With DFT-HSE06, we obtain for a neutral Pd-on-In antisite (next to 1 Al, 5 In and 8 Pd) in ordered PdIn0.75Al0.25 (P4/mmm, No. 123) (32-atom simulation cell, with respect to the elemental phases) (remark: doubtful: it includes the strain energy of another functional's geometry) an E_form of 0.24 eV.

Calculations on a neutral C interstitial in Ca3Cu4 (R-3) (28-atom cell, Cu-rich) with DFT-HSE06 (remark: doubtful: it includes the strain energy of another functional's geometry) yield an E_form of 1.83 eV.

Calculations on a neutral Mo vacancy in W2Mo2Ir3Pt (Pmm2) (32-atom cell, from the pure elements) with PET-OMAD-S (machine-learned potential) yield an E_form of 2.71 eV.

Calculations on a neutral S vacancy (6-fold site) in NaCdSbS3 (C2/c) (24-atom cell, from the pure elements) with AM05 (remark: doubtful: it includes the strain energy of another functional's geometry) yield an E_form of 2.21 eV.

Calculations on a neutral missing Cu atom (site 5 of 5) in CoAgCu5 (I4mm, No. 107) (35-atom simulation cell, with respect to the elemental phases) with DFT-r2SCAN (remark: doubtful: the cells may be in different spin or electronic states, so their differences needn't come from the stated change) yield an E_form of 0.83 eV.

Calculations on a neutral Al vacancy in Sr5Ga2Al3Sn (P-6m2) (33-atom cell, from the pure elements) with PET-MAD-S 1.6 (machine-learned potential) yield an E_form of 1.67 eV.

With DFT-HSE06, we obtain for a neutral missing Au atom in BaCaAu2As2 (P-3m1, No. 164) (24-atom simulation cell, with respect to the elemental phases) (remark: doubtful: it includes the strain energy of another functional's geometry) an E_form of 0.71 eV.

Calculations on a neutral Sn-on-Te antisite (next to 1 Ag, 2 In and 3 Sn) in AgSn2InTe4 (P2/m, No. 10) (32-atom simulation cell, with respect to the elemental phases) with DFT-HSE06 (remark: doubtful: it includes the strain energy of another functional's geometry) yield an E_form of 1.04 eV.

Calculations on a neutral Mg-on-Au antisite (site 3 of 3) in Sr2MgAu4Ge3 (P-4m2, No. 115) (30-atom simulation cell, with respect to the elemental phases) with N12 (remark: doubtful: it includes the strain energy of another functional's geometry) yield an E_form of 1.09 eV.

Calculations on a neutral native Mo interstitial in Mo6MnTe6 (C2/m, No. 12) (26-atom simulation cell, with respect to the elemental phases) with rVV10 (remark: not the ground state; doubtful) yield an E_form of 2.22 eV.

Calculations on a neutral Au-on-K antisite in Cs3KAu2P2 (Pm) (32-atom cell, from the pure elements) with DFT-HSE06 (remark: doubtful: it includes the strain energy of another functional's geometry) yield an E_form of 1.08 eV.

Calculations on a neutral missing Ba atom in Ba2Ag3Al4Sn (P-4m2, No. 115) (30-atom simulation cell, with respect to the elemental phases) with r2SCAN+SOC (remark: doubtful: it includes the strain energy of another functional's geometry) yield an E_form of 3.26 eV.

With SOGGA11, we obtain for a neutral missing Ga atom (site 2 of 3) in In4Ga3P7 (Cm, No. 8) (42-atom simulation cell, with respect to the elemental phases) (remark: doubtful: it includes the strain energy of another functional's geometry) an E_form of 4.11 eV.

With DFT-PBEsol, we obtain for neutral interstitial H in Heusler NbCo2Al (32-atom simulation cell, with respect to the elemental phases) an E_form of 0.36 eV.

Calculations on a neutral C interstitial in Ni4Ag3In3 (P-3m1) (30-atom cell, from the pure elements) with DFT (LDA) (remark: doubtful: it includes the strain energy of another functional's geometry) yield an E_form of 0.60 eV.

With rVV10, we obtain for neutral interstitial O in TiMo3S7Te (P3m1, No. 156) (36-atom simulation cell, with respect to the elemental phases) an E_form of -2.83 eV.